Within DFT (LDA), P<sub>2</sub>S<sub>2</sub>Se (Immm) (remark: without LO-TO splitting) is found to have a top optical phonon of 333 cm⁻¹.
Within PBEsol+DMFT, TiMnFe2Ir2Al2 (P-4m2) is found to have a largest lasting moment of a d shell in the paramagnet of 3.221 μB and a largest instantaneous moment of a d shell of 3.455 μB.
CaNiSi<sub>2</sub> (P6<sub>3</sub>/mmc) (ε_[0001] = +1%, uniaxial) was studied in mTASK, where its density of states within about 0.2 eV of the Fermi level equals 0.254 states/eV per atom.
Within Stillinger-Weber (force field), ordered Cd<sub>0.25</sub>Hg<sub>0.5</sub>Zn<sub>0.25</sub>Te (I-4) is found to have an elastic constant C44 of 20.39 GPa, a Poisson's ratio (Hill average) of 0.331, a longitudinal speed of sound in a polycrystal of 3.112 km/s, a transverse speed of sound in a polycrystal of 1.565 km/s and an elastic Debye temperature of 164.0 K.
Within PBE0, C<sub>50</sub>H<sub>60</sub>N<sub>4</sub>S<sub>2</sub> (P-1) is found to have a calculated smallest direct gap of 1.681 eV.
Within BEEF-vdW, Mg<sub>2</sub>Gd<sub>3</sub>Cd (Cmmm) is found to have a density of states within about 0.2 eV of the Fermi level of 1.213 states/eV per atom, a spin polarisation near the Fermi level of -12.61 % and a largest spin moment on one atom of 6.933 μB.
Hf3ZrC2 (Pm) (-2% uniaxial strain along [010]) was studied in DFT (r2SCAN), where its volume equals 16 Å³ per atom.
ZrGeO4 (I41/a) (-1.5% biaxial strain in the (001) plane, other dimensions held) was studied in DFT (r2SCAN), where its mean electron mass equals 1.05 electron masses.
Within LAK, C<sub>4</sub>H<sub>7</sub>BrINSe<sub>2</sub> (Cc) (in the unit cell of C<sub>4</sub>H<sub>7</sub>BrINS<sub>2</sub>) is found to have a calculated band gap of 2.9 eV.
Within DFT (r2SCAN), SrCr2V2O8 (P1) is found to have a net moment of 0.6 μB per atom.
BaMgAg<sub>2</sub>V<sub>2</sub>O<sub>8</sub> (P-3) (ε_[0001] = +1.6%, uniaxial) was studied in SCAN, where its calculated smallest direct gap equals 3.339 eV.
Within hybrid DFT (HSE06), WC-type VC is found to have a calculated band gap of 0.0 eV. Experimentally, VC (NaCl type, Fm-3m) has a band gap of 0 eV (a metal, no gap).
ordered Sn<sub>0.5</sub>Si<sub>0.5</sub>O<sub>2</sub> (P312) (+3% (0001) biaxial strain, out-of-plane dimension fixed) was studied in DFT (r2SCAN), where its mean distance to the nearest neighbour equals 1.772 Å, its shortest distance from Si to its first shell of neighbours equals 1.613 Å and its longest distance from Si to its first shell of neighbours equals 1.651 Å.
AsNO (Cc) (on the lattice of PNO) was studied in mTASK, where its hole mass (harmonic mean over directions) equals 1.683 m_e.
Within DFT-PBEsol, SrScS<sub>2</sub> (R-3m) (remark: without LO-TO splitting) is found to have a top optical phonon of 300 cm⁻¹.
Ca<sub>2</sub>NiSi<sub>3</sub> (P-62m) was studied in PET-OMat-S (machine-learned potential), where its bulk modulus equals 59 GPa.